GaN, vacancy–manganese defect pair (VGa–MnGa), charge -3, spin 2, about Cs symmetry, nucleus: Ga with 4 N at 1.93 to 1.96 Å, 3.27 Å from the atom with the most spin, mean of 2 alike by DD-PBE0 on HSE06 geometries (remark: may be spin-contaminated; the isotropic part lacks core polarization) → isotropic hyperfine parameter a(⁶⁹Ga) 10.4 MHz, ⁶⁹Ga anisotropic hyperfine parameter b (A∥ = a + 2b) 0.69 MHz